Calculated properties

In2GaAl3S9, atomically thin sheet, at the lattice parameters of In2GaSb3S9 / GGA-PBE (remark: doubtful) / E_vac − E_CBM 5.02 eV
ZrS2, atomically thin sheet / r²SCAN / E_vac − E_CBM 5.23 eV
ScInNb2S4Se4, atomically thin sheet, biaxial strain ε∥ = +4% / GGA-PBE (remark: doubtful) / E_vac − E_CBM 5.42 eV
As, sheet, +1% biaxial strain in its plane / GGA-PBEsol / E_vac − E_CBM 3.99 eV
MoSeTe, sheet, +1.2% biaxial strain in its plane / DFT-LDA / E_vac − E_CBM 4.31 eV
GeSb2SeTe3, atomically thin sheet, biaxial strain ε∥ = +1.5% / DFT-LDA (remark: doubtful) / E_vac − E_CBM 5.27 eV
ordered W0.5Mo0.5O3, atomically thin sheet / rVV10 (remark: doubtful) / E_vac − E_CBM 7.08 eV
Hf2N2ClBr, sheet / GGA-PBEsol (remark: doubtful) / E_vac − E_CBM 4.10 eV